Relaxed structures from a DFT study of C on Si's site at the threading edge (a-type) dislocation in SiC (P63mc)

They can include metastable forms and reference structures, such as a clean host or a free molecule. Learned potentials proposed many of the starting structures, and made any amorphous part.

The defect in the perfect supercell (C241Si239, charge -2), relaxed in r2SCAN:
480
Lattice="15.3883 -15.992 0 15.3883 15.992 0 0 0 10.0766" pbc="T T T"
Si 13.85 -13.325 0
Si 15.39 -10.667 -0.001
Si 7.694 -7.992 -0.001
Si 10.772 -7.995 -0.001
Si 13.852 -7.999 -0.001
Si 16.928 -8 0
Si 20.004 -7.999 -0.001
Si 9.231 -5.327 -0.001
Si 12.311 -5.331 -0.001
Si 15.389 -5.332 0
Si 18.466 -5.332 0
Si 21.544 -5.331 -0.001
Si 24.623 -5.327 -0.001
Si 4.612 -2.658 -0.001
Si 7.69 -2.661 0
Si 10.77 -2.664 0
Si 13.849 -2.666 0
Si 16.928 -2.666 0
Si 20.006 -2.666 0
Si 23.085 -2.664 0
Si 26.165 -2.661 0
Si 12.308 0.001 -0.001
Si 15.388 0.001 -0.001
Si 18.467 0.001 -0.001
Si 21.547 0.001 -0.001
Si 24.627 0.002 -0.001
Si 27.707 0.004 -0.001
Si 4.617 2.667 0
Si 10.771 2.667 -0.001
Si 13.849 2.667 -0.001
Si 16.928 2.666 -0.001
Si 20.006 2.667 -0.001
Si 23.085 2.667 -0.001
Si 7.695 7.997 -0.001
Si 20.005 8 -0.001
Si 13.855 13.334 -0.001
Si 16.928 13.329 0.001
C 16.929 -13.346 1.849
C 0.018 0.011 1.849
C 3.061 0.012 1.849
C 13.851 -13.326 1.886
C 12.311 -10.662 1.887
C 15.392 -10.67 1.889
C 18.463 -10.67 1.889
C 7.694 -7.993 1.888
C 10.773 -7.995 1.888
C 13.852 -8.001 1.888
C 16.928 -8.001 1.889
C 20.004 -8.001 1.888
C 6.152 -5.325 1.888
C 9.231 -5.329 1.888
C 12.311 -5.332 1.888
C 15.389 -5.334 1.888
C 18.466 -5.334 1.888
C 21.544 -5.332 1.888
C 24.624 -5.328 1.888
C 4.612 -2.656 1.889
C 7.691 -2.662 1.888
C 10.77 -2.665 1.888
C 13.85 -2.667 1.888
C 16.928 -2.667 1.888
C 20.007 -2.667 1.888
C 23.086 -2.665 1.888
C 26.166 -2.662 1.888
C 6.146 0.003 1.889
C 9.228 0.001 1.888
C 12.308 0 1.888
C 15.388 -0.001 1.888
C 18.467 -0.001 1.888
C 21.547 0 1.888
C 24.628 0.001 1.888
C 27.709 0.002 1.889
C 4.617 2.666 1.886
C 7.694 2.667 1.887
C 10.772 2.666 1.887
C 13.85 2.666 1.887
C 16.928 2.665 1.887
C 20.007 2.666 1.887
C 23.085 2.666 1.887
C 26.163 2.667 1.887
C 6.156 5.33 1.887
C 9.234 5.332 1.887
C 12.311 5.332 1.887
C 15.389 5.332 1.887
C 18.466 5.332 1.887
C 21.544 5.332 1.887
C 24.622 5.332 1.887
C 7.696 7.997 1.888
C 10.775 7.999 1.887
C 13.851 7.999 1.887
C 16.929 7.998 1.887
C 20.006 7.999 1.887
C 12.315 10.667 1.888
C 15.39 10.664 1.887
C 18.466 10.664 1.887
C 13.857 13.336 1.889
C 16.928 13.329 1.886
Si 15.393 -14.217 2.502
Si 13.849 -11.553 2.518
Si 16.927 -11.574 2.512
Si 9.232 -8.883 2.517
Si 12.31 -8.885 2.517
Si 15.39 -8.892 2.519
Si 18.465 -8.892 2.519
Si 21.545 -8.885 2.517
Si 7.691 -6.216 2.518
Si 10.77 -6.219 2.518
Si 13.849 -6.224 2.519
Si 16.927 -6.225 2.519
Si 20.005 -6.224 2.519
Si 23.085 -6.219 2.518
Si 9.229 -3.551 2.518
Si 12.309 -3.555 2.518
Si 15.388 -3.556 2.518
Si 18.467 -3.556 2.518
Si 21.546 -3.555 2.518
Si 24.626 -3.551 2.518
Si 6.149 -3.547 2.519
Si 1.539 -0.883 2.502
Si 4.596 -0.876 2.513
Si 7.686 -0.887 2.52
Si 10.768 -0.889 2.519
Si 13.848 -0.89 2.518
Si 16.927 -0.891 2.518
Si 20.007 -0.89 2.518
Si 23.087 -0.889 2.519
Si 26.169 -0.886 2.52
Si 29.259 -0.876 2.513
Si 3.074 1.775 2.502
Si 6.154 1.779 2.517
Si 9.231 1.778 2.517
Si 12.31 1.777 2.517
Si 15.388 1.777 2.517
Si 18.467 1.776 2.517
Si 21.545 1.777 2.517
Si 24.624 1.778 2.517
Si 27.701 1.779 2.517
Si 4.617 4.44 2.517
Si 7.695 4.442 2.518
Si 10.772 4.442 2.518
Si 13.85 4.442 2.518
Si 16.927 4.442 2.518
Si 20.005 4.442 2.518
Si 23.083 4.442 2.518
Si 26.16 4.442 2.518
Si 9.235 7.11 2.517
Si 12.312 7.109 2.517
Si 15.389 7.109 2.517
Si 18.466 7.109 2.517
Si 21.543 7.109 2.517
Si 10.775 9.776 2.518
Si 13.851 9.775 2.518
Si 16.927 9.774 2.518
Si 20.003 9.775 2.518
Si 12.317 12.445 2.519
Si 15.391 12.441 2.517
Si 18.464 12.441 2.517
C 15.388 -14.218 4.399
C 13.846 -11.555 4.411
C 16.925 -11.586 4.427
C 9.228 -8.885 4.413
C 12.307 -8.889 4.413
C 15.388 -8.9 4.415
C 18.461 -8.9 4.415
C 21.542 -8.889 4.413
C 7.687 -6.217 4.414
C 10.766 -6.221 4.414
C 13.847 -6.228 4.414
C 16.925 -6.229 4.415
C 20.003 -6.228 4.414
C 23.083 -6.221 4.414
C 9.224 -3.554 4.414
C 12.305 -3.558 4.414
C 15.385 -3.56 4.414
C 18.464 -3.56 4.414
C 21.544 -3.558 4.414
C 24.625 -3.553 4.414
C 6.143 -3.548 4.415
C 1.537 -0.888 4.399
C 4.585 -0.873 4.427
C 7.679 -0.887 4.415
C 10.764 -0.891 4.414
C 13.845 -0.893 4.414
C 16.925 -0.893 4.414
C 20.005 -0.893 4.414
C 23.087 -0.891 4.414
C 26.171 -0.887 4.415
C 29.265 -0.873 4.427
C 3.074 1.774 4.399
C 6.151 1.777 4.411
C 9.228 1.775 4.412
C 12.307 1.774 4.413
C 15.385 1.773 4.413
C 18.464 1.773 4.413
C 21.543 1.774 4.413
C 24.621 1.775 4.412
C 27.699 1.777 4.411
C 4.615 4.437 4.411
C 7.693 4.44 4.412
C 10.77 4.44 4.413
C 13.847 4.439 4.413
C 16.925 4.439 4.413
C 20.003 4.439 4.413
C 23.08 4.44 4.413
C 26.157 4.44 4.413
C 9.233 7.107 4.413
C 12.31 7.106 4.412
C 15.386 7.106 4.412
C 18.463 7.106 4.412
C 21.54 7.106 4.412
C 10.775 9.775 4.414
C 13.85 9.773 4.413
C 16.925 9.771 4.412
C 20 9.773 4.413
C 12.319 12.445 4.415
C 15.389 12.438 4.411
C 18.461 12.438 4.411
Si 13.85 -13.33 5.032
Si 12.309 -10.665 5.037
Si 15.39 -10.68 5.038
Si 18.46 -10.68 5.038
Si 10.768 -7.999 5.037
Si 13.849 -8.007 5.038
Si 16.925 -8.008 5.039
Si 20.001 -8.007 5.038
Si 6.148 -5.326 5.037
Si 9.228 -5.33 5.038
Si 12.308 -5.336 5.038
Si 15.387 -5.338 5.038
Si 18.464 -5.338 5.038
Si 21.543 -5.336 5.038
Si 24.623 -5.33 5.038
Si 4.602 -2.655 5.038
Si 7.684 -2.663 5.039
Si 10.766 -2.668 5.038
Si 13.846 -2.67 5.038
Si 16.925 -2.671 5.038
Si 20.005 -2.67 5.038
Si 23.085 -2.668 5.038
Si 26.166 -2.663 5.039
Si 6.137 0.003 5.038
Si 9.223 -0.001 5.037
Si 12.305 -0.003 5.037
Si 15.385 -0.004 5.037
Si 18.465 -0.004 5.037
Si 21.546 -0.003 5.037
Si 24.628 -0.001 5.038
Si 27.714 0.004 5.038
Si 4.612 2.662 5.031
Si 7.69 2.664 5.036
Si 10.768 2.663 5.037
Si 13.847 2.662 5.037
Si 16.925 2.662 5.037
Si 20.004 2.662 5.037
Si 23.082 2.663 5.037
Si 26.16 2.663 5.036
Si 6.153 5.327 5.037
Si 9.232 5.33 5.037
Si 12.309 5.329 5.037
Si 15.387 5.329 5.037
Si 18.464 5.329 5.037
Si 21.542 5.329 5.037
Si 24.619 5.33 5.037
Si 7.693 7.994 5.037
Si 10.772 7.997 5.037
Si 13.849 7.996 5.037
Si 16.925 7.995 5.037
Si 20.002 7.995 5.037
Si 23.078 7.997 5.037
Si 12.315 10.667 5.037
Si 15.388 10.662 5.036
Si 18.463 10.662 5.036
Si 13.86 13.337 5.038
Si 16.925 13.329 5.032
Si 16.925 -13.372 5.063
Si 0.037 0.021 5.063
Si 3.038 0.02 5.063
C 13.85 -13.327 6.919
C 12.313 -10.665 6.925
C 15.405 -10.703 6.925
C 18.45 -10.703 6.925
C 7.691 -7.992 6.926
C 10.771 -7.997 6.926
C 13.855 -8.011 6.926
C 16.927 -8.011 6.927
C 19.999 -8.012 6.926
C 6.147 -5.318 6.926
C 9.229 -5.329 6.926
C 12.312 -5.336 6.926
C 15.389 -5.338 6.927
C 18.467 -5.338 6.926
C 21.544 -5.336 6.926
C 24.627 -5.329 6.926
C 7.683 -2.659 6.927
C 10.767 -2.666 6.926
C 13.848 -2.669 6.926
C 16.927 -2.669 6.926
C 20.007 -2.669 6.926
C 23.088 -2.666 6.926
C 26.172 -2.659 6.927
C 4.59 -2.631 6.925
C 6.112 0.005 6.925
C 9.217 0 6.926
C 12.305 -0.002 6.926
C 15.387 -0.003 6.926
C 18.468 -0.002 6.926
C 21.551 -0.002 6.926
C 24.639 0 6.926
C 27.744 0.005 6.925
C 4.616 2.665 6.919
C 7.69 2.665 6.925
C 10.769 2.665 6.925
C 13.848 2.664 6.926
C 16.927 2.664 6.926
C 20.006 2.664 6.926
C 23.085 2.664 6.925
C 26.165 2.665 6.925
C 6.154 5.326 6.925
C 9.233 5.331 6.925
C 12.311 5.331 6.925
C 15.389 5.331 6.925
C 18.467 5.331 6.925
C 21.545 5.331 6.925
C 24.623 5.331 6.925
C 7.695 7.995 6.926
C 10.775 8.001 6.926
C 13.851 7.999 6.925
C 16.927 7.998 6.925
C 20.004 7.998 6.925
C 12.321 10.674 6.926
C 15.391 10.666 6.925
C 18.465 10.666 6.925
C 16.927 13.327 6.919
C 13.876 13.362 6.925
C 16.927 -13.525 6.987
C 0.173 0.099 6.987
C 2.906 0.099 6.987
C 1.539 0.888 7.542
Si 15.402 -12.494 7.561
Si 18.453 -12.494 7.561
Si 12.314 -12.439 7.556
Si 10.774 -9.774 7.556
Si 13.86 -9.794 7.556
Si 16.927 -9.793 7.556
Si 19.996 -9.794 7.556
Si 9.232 -7.105 7.557
Si 12.314 -7.115 7.557
Si 15.39 -7.116 7.558
Si 18.464 -7.116 7.558
Si 21.541 -7.115 7.557
Si 4.604 -4.423 7.556
Si 7.689 -4.437 7.557
Si 10.771 -4.444 7.557
Si 13.85 -4.447 7.557
Si 16.928 -4.448 7.557
Si 20.005 -4.447 7.557
Si 23.085 -4.444 7.557
Si 26.166 -4.437 7.557
Si 6.139 -1.767 7.557
Si 9.226 -1.775 7.558
Si 12.307 -1.778 7.557
Si 15.388 -1.779 7.557
Si 18.467 -1.779 7.557
Si 21.547 -1.778 7.557
Si 24.629 -1.775 7.558
Si 27.715 -1.767 7.557
Si 3.036 -1.736 7.562
Si 4.561 0.905 7.561
Si 7.671 0.89 7.556
Si 10.763 0.887 7.556
Si 13.847 0.887 7.556
Si 16.928 0.886 7.556
Si 20.009 0.887 7.556
Si 23.092 0.887 7.556
Si 26.184 0.89 7.556
Si 29.294 0.905 7.561
Si 6.152 3.553 7.556
Si 9.23 3.554 7.556
Si 12.309 3.554 7.557
Si 15.388 3.554 7.557
Si 18.467 3.554 7.557
Si 21.546 3.554 7.557
Si 24.624 3.554 7.556
Si 7.693 6.218 7.556
Si 10.773 6.221 7.556
Si 13.85 6.22 7.556
Si 16.928 6.22 7.556
Si 20.006 6.22 7.556
Si 23.082 6.221 7.556
Si 9.234 8.887 7.557
Si 12.315 8.893 7.557
Si 15.389 8.889 7.556
Si 18.466 8.889 7.556
Si 21.54 8.893 7.557
Si 13.863 11.569 7.556
Si 16.928 11.554 7.555
Si 15.431 14.256 7.562
C 1.539 0.89 9.245
C 12.313 -12.437 9.45
C 15.385 -12.44 9.448
C 18.47 -12.44 9.448
C 3.073 -1.775 9.448
C 4.615 0.896 9.448
C 29.24 0.896 9.448
C 6.154 3.555 9.45
C 16.928 11.555 9.449
C 15.394 14.216 9.448
C 10.773 -9.771 9.451
C 13.853 -9.777 9.451
C 16.927 -9.777 9.451
C 20.001 -9.776 9.451
C 9.233 -7.104 9.451
C 12.313 -7.109 9.452
C 15.39 -7.11 9.452
C 18.465 -7.11 9.452
C 21.542 -7.109 9.452
C 4.614 -4.433 9.451
C 7.692 -4.437 9.451
C 10.771 -4.441 9.451
C 13.85 -4.443 9.452
C 16.927 -4.443 9.452
C 20.005 -4.443 9.452
C 23.083 -4.441 9.451
C 26.163 -4.437 9.451
C 6.151 -1.771 9.451
C 9.23 -1.774 9.452
C 12.309 -1.776 9.452
C 15.388 -1.776 9.452
C 18.467 -1.777 9.452
C 21.546 -1.776 9.452
C 24.625 -1.775 9.452
C 27.705 -1.771 9.451
C 7.688 0.89 9.451
C 10.768 0.89 9.451
C 13.848 0.89 9.451
C 16.927 0.889 9.451
C 20.007 0.89 9.451
C 23.087 0.89 9.451
C 26.167 0.89 9.451
C 9.232 3.556 9.451
C 12.31 3.556 9.451
C 15.388 3.556 9.451
C 18.467 3.556 9.451
C 21.545 3.556 9.451
C 24.624 3.556 9.451
C 7.693 6.221 9.451
C 10.772 6.223 9.451
C 13.85 6.223 9.451
C 16.927 6.223 9.45
C 20.005 6.223 9.451
C 23.083 6.223 9.451
C 9.234 8.888 9.451
C 12.313 8.891 9.451
C 15.389 8.89 9.451
C 18.466 8.889 9.451
C 21.543 8.891 9.451
C 13.853 11.559 9.451
Si 16.928 -13.345 10.019
Si 0.017 0.012 10.019
Si 3.061 0.012 10.019
Si 12.312 -10.661 10.075
Si 18.464 -10.667 10.075
Si 6.153 -5.324 10.075
Si 6.148 0.004 10.075
Si 9.228 0.002 10.075
Si 7.692 2.667 10.075
Si 26.163 2.667 10.075
Si 6.154 5.331 10.075
Si 9.233 5.333 10.075
Si 12.311 5.334 10.075
Si 15.388 5.334 10.075
Si 18.466 5.334 10.075
Si 21.544 5.334 10.075
Si 24.622 5.333 10.075
Si 10.774 8 10.075
Si 13.851 8 10.075
Si 16.928 7.999 10.075
Si 12.314 10.668 10.075
Si 15.39 10.667 10.075
Si 18.465 10.667 10.075

The defect in the perfect supercell (C241Si239), relaxed in r2SCAN:
480
Lattice="15.3883 -15.992 0 15.3883 15.992 0 0 0 10.0766" pbc="T T T"
Si 13.888 -13.369 0.004
Si 16.888 -13.369 0.004
Si 15.388 -10.666 0
Si 4.613 -2.663 0
Si 26.163 -2.663 0
Si 3.021 -0.012 0.004
Si 27.754 -0.012 0.004
Si 13.866 13.381 0.004
Si 16.91 13.381 0.004
C -0.001 0 1.681
C 13.85 -13.329 1.884
C 16.926 -13.329 1.884
C 12.314 -10.668 1.886
C 15.388 -10.665 1.889
C 18.462 -10.668 1.886
C 7.694 -7.996 1.887
C 10.773 -8 1.887
C 13.85 -7.999 1.887
C 16.927 -7.999 1.887
C 20.003 -8 1.887
C 6.153 -5.329 1.887
C 9.232 -5.332 1.887
C 12.31 -5.332 1.887
C 15.388 -5.333 1.887
C 18.466 -5.332 1.887
C 21.544 -5.332 1.887
C 24.623 -5.329 1.887
C 4.614 -2.664 1.889
C 7.691 -2.665 1.887
C 10.77 -2.666 1.887
C 13.849 -2.666 1.887
C 16.927 -2.666 1.887
C 20.006 -2.666 1.887
C 23.084 -2.665 1.887
C 26.162 -2.664 1.889
C 3.075 0 1.884
C 6.147 0 1.886
C 9.229 0 1.887
C 12.309 0 1.887
C 15.388 0 1.887
C 18.468 0 1.887
C 21.547 0 1.887
C 24.628 0 1.887
C 27.701 0 1.885
C 4.612 2.663 1.886
C 7.691 2.665 1.887
C 10.77 2.666 1.887
C 13.849 2.666 1.887
C 16.927 2.666 1.887
C 20.006 2.666 1.887
C 23.085 2.665 1.887
C 26.164 2.663 1.886
C 6.153 5.329 1.887
C 9.233 5.332 1.887
C 12.311 5.333 1.887
C 15.388 5.333 1.887
C 18.466 5.333 1.887
C 21.544 5.332 1.887
C 24.623 5.329 1.887
C 7.694 7.996 1.887
C 10.773 8 1.887
C 13.85 8 1.887
C 16.926 8 1.887
C 20.003 8 1.887
C 12.314 10.668 1.887
C 15.388 10.667 1.886
C 18.462 10.668 1.886
C 13.85 13.329 1.885
C 16.926 13.329 1.884
Si 15.388 -14.235 2.466
Si 13.852 -11.556 2.519
Si 16.924 -11.556 2.519
Si 9.233 -8.886 2.518
Si 12.312 -8.89 2.517
Si 15.388 -8.888 2.519
Si 18.465 -8.89 2.517
Si 21.543 -8.886 2.518
Si 7.692 -6.219 2.518
Si 10.771 -6.222 2.518
Si 13.849 -6.222 2.518
Si 16.927 -6.222 2.518
Si 20.005 -6.222 2.518
Si 23.084 -6.219 2.518
Si 6.152 -3.553 2.519
Si 9.231 -3.554 2.518
Si 12.309 -3.555 2.518
Si 15.388 -3.555 2.518
Si 18.467 -3.555 2.518
Si 21.545 -3.554 2.518
Si 24.623 -3.553 2.519
Si 1.521 -0.878 2.466
Si 4.609 -0.888 2.519
Si 7.689 -0.888 2.517
Si 10.769 -0.888 2.518
Si 13.848 -0.889 2.518
Si 16.928 -0.889 2.518
Si 20.007 -0.888 2.518
Si 23.087 -0.887 2.517
Si 26.166 -0.888 2.519
Si 29.254 -0.878 2.466
Si 3.074 1.775 2.515
Si 6.152 1.777 2.517
Si 9.23 1.778 2.518
Si 12.309 1.778 2.518
Si 15.388 1.778 2.518
Si 18.467 1.778 2.518
Si 21.546 1.777 2.518
Si 24.624 1.777 2.517
Si 27.702 1.775 2.515
Si 4.614 4.439 2.517
Si 7.693 4.442 2.518
Si 10.771 4.443 2.518
Si 13.849 4.444 2.518
Si 16.927 4.444 2.518
Si 20.005 4.443 2.518
Si 23.083 4.442 2.518
Si 26.162 4.439 2.517
Si 9.234 7.109 2.518
Si 12.312 7.11 2.518
Si 15.388 7.11 2.518
Si 18.465 7.11 2.518
Si 21.542 7.109 2.518
Si 10.775 9.777 2.517
Si 13.851 9.777 2.518
Si 16.925 9.777 2.517
Si 20.001 9.777 2.517
Si 12.314 12.444 2.519
Si 15.388 12.443 2.515
Si 18.462 12.444 2.519
C 15.388 -14.233 4.377
C 13.851 -11.559 4.415
C 16.925 -11.559 4.415
C 9.232 -8.885 4.412
C 12.311 -8.89 4.413
C 15.388 -8.889 4.413
C 18.465 -8.89 4.413
C 21.544 -8.886 4.413
C 7.692 -6.218 4.413
C 10.771 -6.222 4.413
C 13.849 -6.222 4.413
C 16.927 -6.222 4.413
C 20.005 -6.222 4.413
C 23.084 -6.219 4.413
C 6.151 -3.552 4.413
C 9.23 -3.554 4.413
C 12.309 -3.555 4.413
C 15.388 -3.555 4.413
C 18.467 -3.555 4.413
C 21.546 -3.554 4.413
C 24.625 -3.552 4.414
C 1.523 -0.879 4.377
C 4.607 -0.886 4.415
C 7.688 -0.887 4.413
C 10.769 -0.888 4.413
C 13.848 -0.889 4.413
C 16.928 -0.889 4.413
C 20.007 -0.888 4.413
C 23.087 -0.888 4.413
C 26.168 -0.886 4.416
C 29.253 -0.879 4.377
C 3.076 1.776 4.41
C 6.153 1.777 4.412
C 9.231 1.777 4.412
C 12.31 1.777 4.413
C 15.388 1.777 4.413
C 18.466 1.777 4.413
C 21.545 1.777 4.412
C 24.623 1.777 4.412
C 27.7 1.776 4.41
C 4.615 4.44 4.412
C 7.694 4.443 4.412
C 10.772 4.443 4.413
C 13.849 4.443 4.413
C 16.927 4.443 4.413
C 20.004 4.443 4.413
C 23.082 4.443 4.412
C 26.161 4.44 4.412
C 9.235 7.109 4.413
C 12.311 7.109 4.413
C 15.388 7.109 4.412
C 18.465 7.11 4.412
C 21.542 7.109 4.413
C 10.775 9.777 4.413
C 13.85 9.776 4.412
C 16.926 9.776 4.412
C 20 9.777 4.413
C 12.317 12.445 4.416
C 15.388 12.44 4.41
C 18.459 12.445 4.415
Si 13.855 -13.341 5.031
Si 16.921 -13.341 5.031
Si 12.313 -10.668 5.037
Si 15.388 -10.667 5.038
Si 18.463 -10.668 5.037
Si 7.693 -7.996 5.036
Si 10.772 -7.999 5.037
Si 13.849 -8 5.037
Si 16.927 -8 5.037
Si 20.004 -7.999 5.037
Si 6.152 -5.329 5.037
Si 9.232 -5.332 5.037
Si 12.31 -5.332 5.036
Si 15.388 -5.333 5.037
Si 18.466 -5.332 5.037
Si 21.544 -5.332 5.037
Si 24.623 -5.329 5.037
Si 4.611 -2.662 5.038
Si 7.691 -2.665 5.037
Si 10.77 -2.666 5.036
Si 13.849 -2.666 5.036
Si 16.927 -2.666 5.037
Si 20.006 -2.666 5.037
Si 23.085 -2.665 5.037
Si 26.164 -2.663 5.038
Si -0.001 0 5.016
Si 3.062 0.002 5.031
Si 6.149 0.001 5.037
Si 9.229 0 5.036
Si 12.309 0 5.036
Si 15.388 0 5.036
Si 18.467 0 5.036
Si 21.547 0 5.037
Si 24.627 0.001 5.038
Si 27.713 0.002 5.031
Si 4.614 2.664 5.035
Si 7.692 2.666 5.036
Si 10.771 2.666 5.036
Si 13.849 2.666 5.036
Si 16.927 2.666 5.036
Si 20.006 2.666 5.036
Si 23.084 2.666 5.036
Si 26.162 2.664 5.035
Si 6.154 5.329 5.036
Si 9.233 5.332 5.036
Si 12.311 5.332 5.036
Si 15.388 5.332 5.036
Si 18.465 5.332 5.036
Si 21.543 5.332 5.036
Si 24.622 5.329 5.036
Si 7.695 7.996 5.037
Si 10.774 7.999 5.037
Si 13.85 7.999 5.036
Si 16.926 7.999 5.036
Si 20.002 7.999 5.036
Si 12.314 10.667 5.038
Si 15.388 10.665 5.035
Si 18.462 10.667 5.037
Si 13.858 13.339 5.031
Si 16.917 13.339 5.031
C 13.858 -13.345 6.931
C 16.918 -13.345 6.931
C 12.314 -10.67 6.927
C 15.388 -10.666 6.926
C 18.462 -10.67 6.927
C 7.694 -7.996 6.925
C 10.773 -8.001 6.926
C 13.85 -8 6.926
C 16.927 -8 6.926
C 20.003 -8.001 6.926
C 6.153 -5.329 6.926
C 9.232 -5.332 6.926
C 12.31 -5.333 6.925
C 15.388 -5.333 6.926
C 18.466 -5.333 6.926
C 21.544 -5.332 6.926
C 24.623 -5.329 6.926
C 4.612 -2.663 6.926
C 7.691 -2.665 6.926
C 10.77 -2.666 6.926
C 13.849 -2.666 6.925
C 16.927 -2.666 6.925
C 20.006 -2.666 6.926
C 23.085 -2.665 6.926
C 26.164 -2.663 6.926
C -0.001 0 6.894
C 3.057 0.001 6.931
C 6.146 0.001 6.927
C 9.228 0.001 6.926
C 12.308 0 6.926
C 15.388 0 6.925
C 18.468 0 6.926
C 21.548 0.001 6.926
C 24.63 0.001 6.927
C 27.719 0.001 6.931
C 4.611 2.662 6.923
C 7.691 2.665 6.925
C 10.77 2.666 6.925
C 13.849 2.666 6.925
C 16.927 2.666 6.925
C 20.006 2.666 6.925
C 23.085 2.665 6.925
C 26.165 2.662 6.923
C 6.153 5.328 6.925
C 9.232 5.332 6.926
C 12.31 5.333 6.925
C 15.388 5.333 6.925
C 18.466 5.333 6.925
C 21.544 5.332 6.925
C 24.623 5.328 6.925
C 7.694 7.996 6.926
C 10.774 8 6.926
C 13.85 8 6.925
C 16.926 8 6.925
C 20.002 8 6.926
C 12.316 10.669 6.927
C 15.388 10.668 6.923
C 18.46 10.67 6.927
C 13.86 13.344 6.932
C 16.916 13.344 6.931
Si 12.32 -12.452 7.554
Si 18.456 -12.452 7.554
Si 15.388 -12.443 7.559
Si 10.775 -9.78 7.556
Si 13.851 -9.778 7.557
Si 16.925 -9.778 7.557
Si 20.001 -9.78 7.556
Si 9.234 -7.11 7.556
Si 12.311 -7.11 7.556
Si 15.388 -7.11 7.556
Si 18.465 -7.11 7.556
Si 21.542 -7.11 7.556
Si 4.614 -4.439 7.557
Si 7.692 -4.442 7.556
Si 10.771 -4.443 7.556
Si 13.849 -4.444 7.556
Si 16.927 -4.444 7.556
Si 20.005 -4.443 7.556
Si 23.084 -4.442 7.557
Si 26.162 -4.439 7.557
Si 3.074 -1.775 7.559
Si 6.151 -1.776 7.557
Si 9.23 -1.777 7.556
Si 12.309 -1.777 7.556
Si 15.388 -1.777 7.556
Si 18.467 -1.777 7.556
Si 21.546 -1.777 7.556
Si 24.625 -1.776 7.557
Si 27.702 -1.775 7.559
Si 1.5 0.866 7.582
Si 4.6 0.887 7.554
Si 7.686 0.889 7.556
Si 10.768 0.889 7.556
Si 13.848 0.889 7.556
Si 16.928 0.889 7.556
Si 20.008 0.889 7.556
Si 23.09 0.889 7.556
Si 26.176 0.887 7.554
Si 29.276 0.866 7.582
Si 6.15 3.551 7.555
Si 9.23 3.554 7.556
Si 12.309 3.555 7.556
Si 15.388 3.556 7.556
Si 18.467 3.555 7.556
Si 21.546 3.554 7.556
Si 24.627 3.551 7.555
Si 7.692 6.218 7.556
Si 10.772 6.222 7.556
Si 13.85 6.223 7.556
Si 16.927 6.223 7.556
Si 20.004 6.222 7.556
Si 23.084 6.218 7.556
Si 9.233 8.886 7.556
Si 12.314 8.892 7.556
Si 15.388 8.892 7.556
Si 18.462 8.892 7.556
Si 21.543 8.886 7.556
Si 13.856 11.565 7.554
Si 16.92 11.565 7.554
Si 15.388 14.26 7.582
C 12.336 -12.475 9.448
C 18.44 -12.475 9.448
C 4.572 0.884 9.448
C 26.204 0.884 9.448
C 13.868 11.591 9.448
C 16.908 11.591 9.448
C 15.388 -12.438 9.452
C 10.781 -9.787 9.451
C 13.851 -9.778 9.451
C 16.925 -9.778 9.451
C 19.995 -9.787 9.451
C 9.235 -7.112 9.451
C 12.311 -7.111 9.451
C 15.388 -7.111 9.451
C 18.465 -7.111 9.451
C 21.541 -7.112 9.451
C 4.614 -4.438 9.451
C 7.693 -4.443 9.451
C 10.771 -4.443 9.451
C 13.849 -4.444 9.451
C 16.927 -4.444 9.451
C 20.005 -4.443 9.451
C 23.083 -4.443 9.451
C 26.162 -4.438 9.452
C 3.078 -1.777 9.452
C 6.15 -1.777 9.451
C 9.23 -1.777 9.451
C 12.309 -1.777 9.451
C 15.388 -1.777 9.451
C 18.467 -1.777 9.451
C 21.546 -1.777 9.451
C 24.626 -1.777 9.451
C 27.698 -1.777 9.452
C 1.363 0.787 9.515
C 29.412 0.787 9.515
C 7.677 0.888 9.451
C 10.765 0.889 9.451
C 13.848 0.889 9.451
C 16.928 0.889 9.451
C 20.011 0.889 9.451
C 23.099 0.888 9.451
C 6.144 3.548 9.45
C 24.631 3.548 9.45
C 9.228 3.554 9.451
C 12.309 3.556 9.451
C 15.388 3.556 9.451
C 18.467 3.556 9.451
C 21.548 3.554 9.451
C 7.69 6.217 9.451
C 10.772 6.224 9.451
C 13.849 6.225 9.451
C 16.927 6.225 9.451
C 20.004 6.224 9.451
C 23.086 6.217 9.451
C 9.233 8.886 9.451
C 12.317 8.9 9.451
C 15.388 8.897 9.451
C 18.459 8.9 9.451
C 21.543 8.886 9.451
C 15.388 14.418 9.515
Si 12.323 -10.682 10.074
Si 18.453 -10.682 10.074
Si 7.695 -7.997 10.075
Si 10.776 -8.004 10.074
Si 13.849 -8 10.075
Si 16.927 -8 10.075
Si 20 -8.004 10.075
Si 6.153 -5.329 10.075
Si 9.233 -5.333 10.075
Si 12.31 -5.333 10.075
Si 15.388 -5.333 10.075
Si 18.466 -5.333 10.075
Si 21.543 -5.333 10.075
Si 24.623 -5.329 10.075
Si 7.691 -2.665 10.075
Si 10.77 -2.666 10.075
Si 13.849 -2.666 10.075
Si 16.927 -2.666 10.075
Si 20.006 -2.666 10.075
Si 23.085 -2.665 10.075
C -0.001 0 10.075
Si 6.131 -0.001 10.074
Si 9.223 0 10.074
Si 12.307 0 10.075
Si 15.388 0 10.075
Si 18.469 0 10.075
Si 21.553 0 10.075
Si 24.645 -0.001 10.074
Si 4.602 2.657 10.074
Si 7.687 2.665 10.074
Si 10.768 2.666 10.075
Si 13.848 2.667 10.075
Si 16.928 2.667 10.075
Si 20.008 2.666 10.075
Si 23.089 2.665 10.074
Si 26.174 2.657 10.074
Si 6.15 5.325 10.074
Si 9.232 5.333 10.075
Si 12.31 5.334 10.075
Si 15.388 5.335 10.075
Si 18.466 5.334 10.075
Si 21.544 5.332 10.074
Si 24.626 5.326 10.074
Si 7.693 7.995 10.075
Si 10.775 8.004 10.075
Si 13.851 8.004 10.074
Si 16.925 8.004 10.074
Si 20.001 8.004 10.074
Si 12.321 10.683 10.074
Si 15.388 10.678 10.074
Si 18.455 10.683 10.074
